Computed values

1. amorphous In-Ga-Zn-O (In:Ga:Zn = 4:1:1), In atom (bonded to 5 O; 3.24 Å from the defect) at an O vacancy holding two H (charge 0; as two H on metals; the missing O was bonded to 3 In; nearest metals In at 2.1 Å, In at 2.2 Å, In at 2.2 Å, In at 3.0 Å and In at 3.4 Å): r²SCAN (remark: such values missed their lab check, which had only other elements; a learned potential made the glass) ¹¹⁵In NQCC (C_Q) 240 MHz, asymmetry parameter of the nuclear quadrupole interaction 0.40
2. amorphous In-Ga-Zn-O (In:Ga:Zn = 3:1:1), In atom (bonded to 6 O at 2.16 to 2.26 Å), non-defective cell, melt-quench realization 6: r²SCAN (remark: such values missed their lab check, which had only other elements; a learned potential made the glass; the sign means little, as η is near 1) ¹¹⁵In NQCC (C_Q) -97 MHz, asymmetry parameter of the nuclear quadrupole interaction 0.90
3. amorphous indium-zinc oxide (5:1 In:Zn), In atom (bonded to 5 O and 1 H; to 6 O without the defect; 1.90 Å from the defect) at an O vacancy holding two H (charge 0; as two H on metals; the missing O was bonded to 2 In and 1 Zn; nearest metals Zn at 2.0 Å, In at 2.2 Å, In at 2.5 Å, Zn at 2.7 Å and In at 3.5 Å): r²SCAN (remark: such values missed their lab check, which had only other elements; a learned potential made the glass; includes a lasting rearrangement of the glass) ¹¹⁵In NQCC (C_Q) -211 MHz, asymmetry parameter of the nuclear quadrupole interaction 0.72
4. amorphous indium-gallium oxide (1:2 In:Ga), In atom (bonded to 5 O and 1 H; to 5 O without the defect; 1.91 Å from the defect) at interstitial H (charge -1; as H on metal; nearest metals Ga at 1.7 Å, In at 1.9 Å, Ga at 3.1 Å, Ga at 3.2 Å and In at 3.2 Å): HSE06 on r2SCAN geometries (remark: such values missed their lab check, which had only other elements; a learned potential made the glass; usually not the lowest form at this charge; includes a lasting rearrangement of the glass) ¹¹⁵In NQCC (C_Q) 135 MHz
5. amorphous indium-gallium oxide (3:1 In:Ga), In atom (bonded to 6 O at 2.13 to 2.33 Å) (the lower in coupling of 2 such), non-defective cell, melt-quench realization 6: r²SCAN (remark: such values missed their lab check, which had only other elements; a learned potential made the glass) ¹¹⁵In NQCC (C_Q) -170 MHz, asymmetry parameter of the nuclear quadrupole interaction 0.79
6. amorphous In-Ga-Zn-O (In:Ga:Zn = 2:1:2), In atom (bonded to 4 O; to 5 O without the defect; 3.42 Å from the defect) at interstitial H (charge +1; as a hydroxyl; nearest metals Zn at 2.5 Å, Zn at 2.6 Å, In at 2.8 Å, In at 2.8 Å and In at 3.2 Å): LAK on r2SCAN geometries (remark: such values missed their lab check, which had only other elements; a learned potential made the glass; includes a lasting rearrangement of the glass) ¹¹⁵In NQCC (C_Q) 218 MHz
7. amorphous indium-gallium oxide (2:1 In:Ga), In atom (bonded to 5 O at 2.04 to 2.24 Å), non-defective cell, melt-quench realization 3: HSE06 on r2SCAN geometries (remark: such values missed their lab check, which had only other elements; a learned potential made the glass) ¹¹⁵In NQCC (C_Q) -173 MHz
8. amorphous In-Ga-Zn-O (In:Ga:Zn = 1:1:4), In atom (bonded to 6 O; 2.48 Å from the defect) at interstitial H (charge +1; as a hydroxyl; nearest metals Zn at 2.4 Å, In at 2.5 Å, Zn at 2.5 Å, In at 2.6 Å and Zn at 2.7 Å): r²SCAN (remark: such values missed their lab check, which had only other elements; a learned potential made the glass; includes a lasting rearrangement of the glass) ¹¹⁵In NQCC (C_Q) 251 MHz, asymmetry parameter of the nuclear quadrupole interaction 0.84
9. amorphous In-Ga oxide (In:Ga = 1:5), In atom (bonded to 5 O; 2.72 Å from the defect) at an O vacancy holding two H (charge +2; as one H on metal and a hydroxyl; the missing O was bonded to 3 Ga; nearest metals Ga at 1.9 Å, Ga at 2.2 Å, Ga at 2.3 Å, In at 3.5 Å and Ga at 3.7 Å): HSE06 on r2SCAN geometries (remark: such values missed their lab check, which had only other elements; a learned potential made the glass) ¹¹⁵In NQCC (C_Q) 258 MHz
10. amorphous indium-zinc oxide (2:1 In:Zn), In atom (bonded to 4 O at 2.07 to 2.14 Å), non-defective cell, melt-quench realization 6: r²SCAN (remark: such values missed their lab check, which had only other elements; a learned potential made the glass) ¹¹⁵In NQCC (C_Q) 172 MHz, asymmetry parameter of the nuclear quadrupole interaction 0.81
11. amorphous In-Ga-Zn oxide (In:Ga:Zn = 2:3:1), In atom (bonded to 4 O; to 5 O without the defect; 2.80 Å from the defect) at an O vacancy (charge 0; the missing O was bonded to 3 In and 1 Ga; nearest metals In at 1.7 Å, In at 2.3 Å, Ga at 2.5 Å, Ga at 2.8 Å and In at 2.8 Å): r²SCAN (remark: such values missed their lab check, which had only other elements; a learned potential made the glass) ¹¹⁵In NQCC (C_Q) -182 MHz, asymmetry parameter of the nuclear quadrupole interaction 0.31
12. amorphous In-Zn oxide (In:Zn = 1:2), In atom (bonded to 5 O and 1 H; to 6 O without the defect; 2.28 Å from the defect) at interstitial H (charge -1; as H on metal; nearest metals Zn at 1.8 Å, In at 1.9 Å, In at 2.3 Å, Zn at 2.8 Å and Zn at 3.2 Å): LAK on r2SCAN geometries (remark: such values missed their lab check, which had only other elements; a learned potential made the glass; usually not the lowest form at this charge; includes a lasting rearrangement of the glass) ¹¹⁵In NQCC (C_Q) 309 MHz
13. amorphous In-Ga-Zn-O (In:Ga:Zn = 3:2:1), In atom (bonded to 4 O and 1 H; to 6 O without the defect; 1.88 Å from the defect) at an O vacancy holding two H (charge 0; as two H on metals; the missing O was bonded to 3 In and 1 Ga; nearest metals In at 2.1 Å, Ga at 2.2 Å, In at 2.4 Å, In at 2.4 Å and Ga at 3.7 Å): LAK on r2SCAN geometries (remark: such values missed their lab check, which had only other elements; a learned potential made the glass) ¹¹⁵In NQCC (C_Q) 338 MHz
14. a-In2O3, In atom (bonded to 5 O at 2.03 to 2.46 Å), non-defective cell, melt-quench realization 7: HSE06 on r2SCAN geometries (remark: such values missed their lab check, which had only other elements; a learned potential made the glass) ¹¹⁵In NQCC (C_Q) 289 MHz
15. amorphous In-Ga-Zn-O (In:Ga:Zn = 10:1:1), In atom (bonded to 5 O; 2.47 Å from the defect) at interstitial H (charge -1; as a hydroxyl; nearest metals In at 2.3 Å, Zn at 2.4 Å, In at 2.5 Å, In at 2.7 Å and In at 2.9 Å): LAK on r2SCAN geometries (remark: such values missed their lab check, which had only other elements; a learned potential made the glass; it may ionize in a larger cell; metals trap two of the electrons, and in HSE06 such forms are almost never as stable as charge +1; includes a lasting rearrangement of the glass) ¹¹⁵In NQCC (C_Q) -67 MHz
16. amorphous In-Ga-Zn oxide (In:Ga:Zn = 1:2:1), In atom (bonded to 6 O at 2.08 to 2.49 Å), defect-free, quenched sample 7: HSE06 on r2SCAN geometries (remark: such values missed their lab check, which had only other elements; a learned potential made the glass; the sign means little, as η is near 1) ¹¹⁵In NQCC (C_Q) 326 MHz